Simulation summary

According to r²SCAN+rVV10, a surface O atom (bonded to H and Si, and to Hf of the adsorbate; level with the adsorbate-free surface's top heavy atom) beside the adsorbed product of the step O-Hf(OMe)3* + H2O → O-Hf(OH)(OMe)2* + MeOH (earlier: Hf(OMe)4 monomer binds at O-H and loses OMe as MeOH) on α-cristobalite SiO₂(101) with 4.9 Q³ silanols/nm² (0.61 nm⁻² coverage) (remark: the product may have lower forms) has a bond length O-H of 0.97 Å, a bond length O-Si of 1.66 Å and a bond length O-Hf (to the adsorbate) of 2.35 Å.